Within r2SCAN+rVV10, Im-3m Fe(110) on F-43m NbFeSb(110) is found to have a minimum interfacial distance of 2.44 angstrom and an interface dipole of 0.72 eV.
Within r2SCAN+rVV10, the FeCo(110) (Pm-3m)/Nb(110) (Im-3m) interface is found to have an interface separation energy of 4.80 J/m², a minimum interfacial distance of 2.61 angstrom and a contact potential difference V_CPD of 0.26 eV.
the FeNi3(100) (Pm-3m)/OsSb2(101) (Pnnm) interface was studied in r2SCAN+rVV10 (remark: this method failed a lab check: work of separation), where its interface separation energy equals 3.39 J/m².
CaSi on Ge(111) was studied in r2SCAN with HSE06 band edges, where its electron injection barrier equals 0.50 eV and its hole injection barrier equals 0.15 eV.
MgPSe3 on WSe2 was studied in HSE06 with r2SCAN's spin-orbit shift, where its computed band gap of WSe2 equals 1.720 eV and its computed band gap of MgPSe3 equals 3.039 eV.
Within a dielectric-dependent hybrid + spin-orbit coupling, the KNbO3/AgTaO3 interface (substrate: AgTaO3(001)) is found to have a valence band lineup (KNbO3 measured from AgTaO3) of -0.496 eV, a computed band gap of KNbO3 of 2.962 eV and a computed band gap of AgTaO3 of 3.324 eV.
Within r2SCAN+rVV10 with dielectric-dependent hybrid r2SCAN band edges, an AgGaSe2(110) (I-42d)/MgGeP2(110) (I-42d) heterostructure (remark: not checked against measurements) is found to have a valence band lineup (AgGaSe2 measured from MgGeP2) of 0.06 eV and a conduction band lineup (AgGaSe2 measured from MgGeP2) of -0.60 eV.
Within DFT (r2SCAN), a CdIr/a-HfO2 gate stack (remark: a learned potential made the glass) is found to have a metal work function after separation from the dielectric of 3.911 eV and an unrelaxed W_sep of 0.863 J/m².
Within HSE06 + spin-orbit coupling, ZnSe0.1875Te0.8125/Zn0.8125Cd0.1875S0.125Te0.875 on GaSb(001) is found to have a conduction band lineup (Zn0.8125Cd0.1875S0.125Te0.875 measured from ZnSe0.1875Te0.8125) of -0.045 eV, a valence band lineup (ZnSe0.1875Te0.8125 measured from Zn0.8125Cd0.1875S0.125Te0.875) of -0.007 eV, a computed band gap of ZnSe0.1875Te0.8125 of 1.754 eV and a computed band gap of Zn0.8125Cd0.1875S0.125Te0.875 of 1.702 eV.
Within DFT (r2SCAN), a Hf3Ti/a-Al2O3 gate stack (remark: a learned potential made the glass; this method failed a lab check: effective work function on HfO₂) is found to have an eWF of 3.678 eV.
Within r2SCAN with hybrid band edges, 4H-SiC with an a-Ti0.9B0.1O1.19N0.51 overlayer (remark: a learned potential made the glass; this method failed a lab check: barrier for electrons) is found to have an electron injection barrier of -0.724 eV.
Cmc21 Si2N2O(110) on P-6m2 InSe(0001) was studied in r2SCAN+rVV10, where its interface separation energy equals 0.43 J/m², its minimum interfacial distance equals 2.51 angstrom and its interface dipole equals 1.30 eV.
Within r2SCAN+rVV10, the BaTiO3(11-20) (R3m)/La2O3(110) (Ia-3) interface is found to have an interface separation energy of 1.91 J/m², a minimum interfacial distance of 1.90 angstrom and an interface dipole of 1.68 eV.
the ScAl3(111) (Pm-3m)/Bi2Se3(0001) (R-3m) interface was studied in r2SCAN+rVV10, where its minimum interfacial distance equals 2.51 angstrom and its interface dipole equals -0.45 eV.
a Tc3Mo/a-ZrO2 gate stack was studied in DFT (r2SCAN) (remark: a learned potential made the glass), where its metal work function after separation from the dielectric equals 4.218 eV and its unrelaxed W_sep equals 2.676 J/m².
Within DFT (r2SCAN), In_Si at the Er3Si5(0001)/Si(111) interface (1.3×10¹⁴ per cm²) (remark: an idealized interface; this method failed its lab check) is found to have an electron barrier height of 0.29 eV and a barrier height for hole injection from the contact of 0.49 eV.